Simulation summary

r²SCAN on HSE06 geometries predicts that a Ta(Ti) center in rutile (TiO2) (0 charge state, S = 1/2, near-C2v symmetry) (remark: the defect's images may have set the spin's place) has a net spin on all the O atoms of 0.01 electrons, a net spin on all the Ta atoms of 0.00 electrons and a net spin on all the Ti atoms of 0.99 electrons.
HSE06 gives Si on Zr's site next to Ta on Zr's site in monoclinic ZrO2 (P21/c) (charge 0, spin 1/2, about C1 symmetry) (remark: this charge is never the stable one) a net spin on all the O atoms of 0.34 electrons, a net spin on all the Si atoms of 0.61 electrons, a net spin on all the Ta atoms of 0.01 electrons and a net spin on all the Zr atoms of 0.04 electrons.
r²SCAN on HSE06 geometries predicts that a nearest-neighbor S(O)–Zr(Si) pair in α-quartz SiO2 (P3221) (q = +1, S = 1/2, approximately C1 symmetry) has a net spin on all the O atoms of 0.15 electrons, a net spin on all the S atoms of 0.85 electrons, a net spin on all the Si atoms of 0.00 electrons and a net spin on all the Zr atoms of -0.01 electrons.
r²SCAN on HSE06 geometries predicts that a nearest-neighbor Se(Si)–O(i) pair in diamond cubic Si (+1 charge state, S = 1/2, symmetry close to Cs) (remark: probably depends on the cell's size) has a net spin on all the O atoms of 0.01 electrons, a net spin on all the Se atoms of 0.02 electrons and a net spin on all the Si atoms of 0.97 electrons.
r²SCAN on HSE06 geometries gives a Pt(Sn) center in rutile SnO2 (charge +1, spin 1/2, about D2h symmetry) a net spin on all the O atoms of 0.61 electrons, a net spin on all the Pt atoms of 0.40 electrons and a net spin on all the Sn atoms of -0.01 electrons.